Computed values

[r2SCAN meta-GGA] Ni3In2Bi (P-6m2, hexagonal): computed band gap = 0.0 eV
[r2SCAN meta-GGA] CsKS (Pnma, orthorhombic): G_VRH = 9.46 GPa, polycrystalline Young's modulus (Hill) = 24.49 GPa, VRH Poisson's ratio = 0.294, longitudinal sound velocity vl (polycrystalline) = 3.172 km/s, polycrystalline shear wave velocity = 1.714 km/s
[PET-MAD-S 1.6+D3(BJ) (machine-learned potential)] C4H3BrN2 (P2_1/c, monoclinic) (remark: without LO-TO splitting): highest Γ-point phonon frequency = 3151 cm-1
[MACE-MPA-0 (machine-learned potential)] Zn2AuGaSe4 (Amm2): E_form = -0.5 eV per atom